DFT results

Compound; Symmetry; Functional; Density of states within about 0.2 eV of the Fermi energy [states/eV per atom]
Ir₂NiAgAl₄; Cmmm; HISS; 0.151